{"formula": "Sn2C", "sg": "P3m1", "xc": "SCAN", "remark": "doubtful: it includes the strain energy of another functional's geometry", "formation energy [eV/atom]": 0.68}